With r2SCAN+rVV10, we obtain for the removal of one surface atom as IrO3(g) on initially bare Ir(100), after adsorbing 27.2 O per nm² (1.18 nm² cell) (remark: not checked against measurements; a rebuilt layer, which a real surface needn't reach; an upper bound) a ΔE_rem (minimum over sites found, any ligands supplied by the surface) of 5.96 eV. With r2SCAN+rVV10, we obtain for the removal of one surface atom as RhBr(g) on rhodium (111) surface, bare before adsorption, with 8.0 × 10¹⁴ Br atoms/cm² adsorbed (0.75 nm² supercell) (remark: not checked against measurements; an upper bound; r2SCAN+rVV10's magnetism here may be an artefact) a ΔE_rem (minimum over sites found, any ligands supplied by the surface) of 5.26 eV.